r²SCAN gives Cu₂MgSc₂ (space group P4/mbm, no. 127) a worst-axis ρ0λ of 14.3 ×10⁻¹⁶ Ω m².
r²SCAN+rVV10 gives Ba₃Ni₂Sb₄ (space group C2/m, no. 12) an intensity reflection coefficient at 450 nm of 33 %, an intensity reflection coefficient at 550 nm of 33 %, an intensity reflection coefficient at 633 nm of 32 % and an intensity reflection coefficient at 650 nm of 32 %.
r²SCAN+U predicts that BaF₅V (space group C2/c, no. 15) has a mean V spin magnetic moment including the spin polarization it induces of 2 μ_B.
r²SCAN gives CoFeSnV (space group F4̄3m, no. 216) an abs(m_spin) on V (SOC) of 0.68 μ_B, an abs(m_spin) on Fe (SOC) of 1.89 μ_B, an abs(m_spin) on Co (SOC) of 1.20 μ_B and a total spin magnetization with SOC of 2.11 μB per formula unit.
r²SCAN+rVV10 predicts that recoil-free γ-ray resonance absorption by antimony-121 in Ag₂EuSb₂Sr (space group P3̄m1, no. 164) has an isomer shift (IS) at the Sb site relative to InSb of 1.71 mm/s, a Mössbauer quadrupole coupling of antimony of 5.93 mm/s, a Sb-site Vzz of -13.5 ×10²¹ V/m² and a ηQ(Sb) of 0.00.
r²SCAN gives Ti5Ir6Cu (space group Immm) an unscreened Drude ħω_p of 3.99 eV, a minimum Drude plasma frequency over polarization directions of 2.21 eV, a position of the lowest plasmon resonance of 13.30 eV, a fraction of incident sunlight absorbed by an opaque specimen of 43 %, a daylight transmission at 10 nm thickness of 14 % and a hyperbolic spectral bandwidth Δ(ħω) of 0.17 eV.
r²SCAN gives Ag₂F₆Zn (space group P2₁/c, no. 14) a shear modulus of elasticity of 13.2 GPa, an E-modulus of 36.1 GPa, a Poisson ratio (ν) of 0.37, a density ρ of 5.01 g/cc, a B of 41.4 GPa and a universal elastic anisotropy index of 3.8.
r²SCAN+rVV10 predicts that As₄Eu₃Ga₂ (space group C2/c, no. 15) has a computed band gap Eg of the nonmetallic spin channel of 1.17 eV.
r²SCAN+U predicts that CuLaO₆RuSr (space group Pc, no. 7) has an avg. Bader charge (Sr) of 1.63 e, an avg. Bader charge (La) of 2.18 e, an avg. Bader charge (Cu) of 1.27 e, an avg. Bader charge (Ru) of 2.07 e and an avg. Bader charge (O) of -1.19 e.
r²SCAN+rVV10 predicts that recoil-free γ-ray resonance absorption by tin-119 in F₈Sb₂Sn (space group C2/m, no. 12) has a δIS (Sn, rel. to CaSnO₃ or SnO₂) of 4.56 mm/s, a quadrupole splitting ΔEQ of Sn of 1.13 mm/s, a Sn-site Vzz of -12.5 ×10²¹ V/m² and a ηQ(Sn) of 0.77.
r²SCAN gives TiVMnCo (space group P4mm) a 400–700 nm absorption cross section per volume of a sphere in water in the small-particle limit of 7.0 μm²/μm³ and a 700–1350 nm absorption cross section per volume of a sphere in water in the small-particle limit of 3.0 μm²/μm³.
r²SCAN gives Ca₄In₂Zn (space group R3̄m, no. 166) a L* of 77, a CIELAB a* (+ red, − green) of -2, a CIE b* of -2 and a chroma C* of 3.
r²SCAN+rVV10 predicts that Na2PuBr6 (space group Pnnm) has an n-type DOS effective mass of 13 m₀, a CB effective density of states at 300 K of 1.1e+21 per cm³, an energy separation to the next conduction band of the same spin of 0.00 eV, an opposite-spin CB edge relative to the overall CB minimum of 1.14 eV, an effective mass of holes of 4.0 m₀ and an effective hole mass for density of states calculations of 3.1 m₀.
r²SCAN+U gives InMoO₆Sr₂ (space group I4/mmm, no. 139) an electron mass m* in the basal (ab) plane of 3.0 m₀ and a me*[001] of 1.9 m₀.
r²SCAN gives La2Pt4P3 (space group I-4m2) an unscreened Drude ħω_p of 2.81 eV, a minimum Drude plasma frequency over polarization directions of 1.62 eV, a position of the lowest plasmon resonance of 14.21 eV, a fraction of incident sunlight absorbed by an opaque specimen of 53 %, a daylight transmission at 10 nm thickness of 32 % and a hyperbolic spectral bandwidth Δ(ħω) of 0.04 eV.
r²SCAN gives RuSbY₄ (space group C2/c, no. 15) a formation energy from the elements of -0.63 eV/atom.
r²SCAN+rVV10 shifted to the HSE06 gap gives C₆H₈N₆ (space group C2/c, no. 15) a long-wavelength refractive index of 1.78, an optical dielectric constant of 3.17, a n(589 nm) of 1.83, a Δn (long-wavelength limit) of 0.444, a double refraction for 589 nm light of 0.508 and an Abbe no. of 23.
r²SCAN+rVV10 gives B2 uranium monobismuthide an average Bader volume of U of 24.9 Å3 and an average Bader volume of Bi of 31.1 Å3.
r²SCAN+rVV10 gives BaCl₄Li₂ (space group I4̄2d, no. 122) a V/N of 25.0 Å3/atom.
HSE06 predicts that Al₂MnTe₄ (space group Fd3̄m, no. 227) has a computed energy band gap of 0.88 eV.
r²SCAN gives Pr₅Tl₃ (space group I4/mcm, no. 140) a worst-axis ρ0λ of 56.9 ×10⁻¹⁶ Ω m² and a transport spin polarisation of -22 %.
r²SCAN gives NiPd₈Pt₂ (space group C2/m, no. 12) an avg. Bader charge (Ni) of 0.41 e, an avg. Bader charge (Pd) of -0.01 e and an avg. Bader charge (Pt) of -0.18 e.
r²SCAN gives sodalite-type ClGa₃Li₄O₁₂Si₃ a B/G ratio of 1.86, a longitudinal wave velocity of 5.82 km s⁻¹, a transverse sound velocity of 3.26 km s⁻¹, a Debye-averaged speed of sound of 3.62 km s⁻¹, a Debye temperature of 455 K and a lower limit of lattice thermal conductivity of 1.2 W/(m K).
r²SCAN gives InRuZr₂ (space group P2/m, no. 10) a density of states at the Fermi level of 0.69 per eV per atom.
r²SCAN+U predicts that O₆Si₂W (space group C2/c, no. 15) has an abs(m_spin) on W (SOC) of 0.89 μ_B and a total spin magnetization with SOC of 1.96 μB per formula unit.
r²SCAN+rVV10 predicts that C₁₀H₁₆N₄O₅ (space group C2/c, no. 15) has a per-atom electron population of the occupied C(2p) states of 2.6, an occupied C 2p band centre relative to the VBM of -5.14 eV, a per-atom electron population of the occupied H(1s) states of 0.6, an occupied H 1s band centre relative to the VBM of -6.25 eV, a per-atom electron population of the occupied O(2p) states of 4.8 and an occupied O 2p band centre relative to the VBM of -3.10 eV.
r²SCAN+rVV10 gives AuPtSe₂Y₄ (space group P2/m, no. 10) a wavelength at the reflectance minimum of 430 nm and a reflectance at the dip minimum of 23 %.
r²SCAN predicts that AlPt₂Y (space group Pnma, no. 62) has a L* of 78, a CIELAB a* (+ red, − green) of 1, a CIE b* of 2 and a chroma C* of 2.
r²SCAN predicts that Cu₂Pt₅Si (space group Pbam, no. 55) has an intensity reflection coefficient at 450 nm of 53 %, an intensity reflection coefficient at 550 nm of 59 %, an intensity reflection coefficient at 633 nm of 63 % and an intensity reflection coefficient at 650 nm of 63 %.
r²SCAN predicts that La₃Sn₃Y₂ (space group P6₃/mcm, no. 193) has an ωp of 1.66 eV, a root mean square (RMS) electron velocity on the Fermi surface of 2.54 ×10⁵ m/s, a ρ0λ product of 49.4 ×10⁻¹⁶ Ω m², a minimum plasma frequency of 1.47 eV, a Drude plasma energy (maximum over directions) of 1.99 eV and a ρλ product along the best axis of 38.0 ×10⁻¹⁶ Ω m².
r²SCAN gives Ir₈Mn (space group I4/mmm, no. 139) (remark: metallic, and in good metals electrons carry most of the heat) a B/G ratio of 1.58, a longitudinal wave velocity of 5.41 km s⁻¹, a transverse sound velocity of 3.17 km s⁻¹, a Debye-averaged speed of sound of 3.52 km s⁻¹, a Debye temperature of 434 K and a lower limit of lattice thermal conductivity of 1.1 W/(m K).
r²SCAN gives Sr₅Zn₄ (space group C2/m, no. 12) a shear modulus of elasticity of 7.0 GPa, an E-modulus of 18.8 GPa, a Poisson ratio (ν) of 0.34, a density ρ of 3.76 g/cc, a B of 19.2 GPa and a universal elastic anisotropy index of 5.5.